We ran SevenNet-l3i5 (machine-learned potential) on BiNbO4 [C2/c] (+0.75% biaxial strain in the (010) plane) and found that its strain energy is 1.067 meV atom⁻¹ and its mean in-plane stress (negative in compression) is 1.634 GPa. When DyAgCu$_{4}$ [F-43m, no. 216] (+1% biaxial strain in the (111) plane) is calculated with PBEsol (remark: doubtful: the reference from which the result counts may be unsound), the strain energy is -18.82 meV atom⁻¹.